{"formula": "NiSi(010) (clean surface, Pnma indexing, b = shortest axis)", "case": "surface Ni atom (bonded to H and 4 Si, and to Si of the adsorbate; 0.1 Å above the adsorbate-free surface's top heavy atom) beside intact adsorbed SiH2(NHtBu)2, coverage 0.44 per nm²", "xc": "r²SCAN+rVV10", "remark": "the thin slab distorts; the surface is metastable, as it has a lower form", "length of the Ni–H bond [Å]": 1.62, "d_min(Ni–Si) [Å]": 2.27, "longest Ni–Si bond length [Å]": 2.42, "Ni–Si(ads) bond length [Å]": 2.32}